Calculated properties

gas-phase dissociation AlH(OMe) → AlH + OCH3 by CCSD(T)//ωB97X-D3(BJ) (remark: not checked against measurements) => bond dissociation energy at 0 K 3.45 eV
BBr2 + H channel of gas-phase BHBr2 dissociation by B2GP-PLYP-D3(BJ)//ωB97X-D3(BJ) (remark: not checked against measurements) => bond dissociation energy at 0 K 4.32 eV
unimolecular gas-phase decomposition of TaF2(NH2) to TaF2 + NH2 by B2GP-PLYP-D3(BJ)//ωB97X-D3(BJ) (remark: not checked against measurements; a ground state's spin is unsure) => bond dissociation energy at 0 K 4.57 eV
gas-phase dissociation Htriaz → (CH3)2CHNN + NHiPr, parent molecule: 1,3-diisopropyltriazene by ωB97M-V//ωB97X-D3(BJ) (remark: not checked against measurements) => bond dissociation energy at 0 K 1.97 eV
gas-phase dissociation ZnMe(CF3) → Zn(CF3) + CH3 by PBE0-D3(BJ)//ωB97X-D3(BJ) (remark: not checked against measurements) => bond dissociation energy at 0 K 3.04 eV
N(OH) + O channel of gas-phase HONO dissociation, parent molecule: nitrous acid by r²SCAN-D4//ωB97X-D3(BJ) (remark: not checked against measurements) => bond dissociation energy at 0 K 5.41 eV
the gas-phase dissociation MgMe(NH2) → MgMe + NH2 by ωB97M-V//ωB97X-D3(BJ) (remark: not checked against measurements) => bond dissociation energy at 0 K 3.67 eV
the gas-phase dissociation Se(SiMe3)2 → Se(SiMe3) + SiMe3 by PBE0-D3(BJ)//ωB97X-D3(BJ) (remark: not checked against measurements) => bond dissociation energy at 0 K 3.50 eV
unimolecular gas-phase decomposition of RuCl(CO)3 to RuCl(CO)2 + CO by PBE0-D3(BJ)//ωB97X-D3(BJ) (remark: not checked against measurements) => bond dissociation energy at 0 K 1.27 eV
gas-phase dissociation SiMe2(OMe) → SiMe(OMe) + CH3 by CCSD(T)//ωB97X-D3(BJ) (remark: not checked against measurements) => bond dissociation energy at 0 K 2.15 eV
the gas-phase dissociation MoCp2(OMe)2 → MoCp2(OMe) + OCH3 by r²SCAN-D4//ωB97X-D3(BJ) (remark: not checked against measurements) => bond dissociation energy at 0 K 2.36 eV
gas-phase dissociation RuCpCl(CO) → RuCpCl + CO by ωB97M-V//ωB97X-D3(BJ) (remark: not checked against measurements) => bond dissociation energy at 0 K 1.35 eV